{"compound": "SrInAlF6", "space_group": "P312", "method": "DFT (r2SCAN)", "per-atom electron population of the occupied F(2p) states": 5.7, "F 2p-band center vs. VBM (occupied states) [eV]": -3.69}
{"compound": "Pd9PtGa2", "space_group": "P4/mmm", "method": "DFT (r2SCAN)", "per-atom electron population of the occupied Pd(4d) states": 9.3, "normalized first moment of the occupied Pd 4d projected density of states about EF [eV]": -2.71, "per-atom electron population of the occupied Pt(5d) states": 9.0, "normalized first moment of the occupied Pt 5d projected density of states about EF [eV]": -2.73, "per-atom electron population of the occupied Ga(4s) states": 1.2, "normalized first moment of the occupied Ga 4s projected density of states about EF [eV]": -6.79}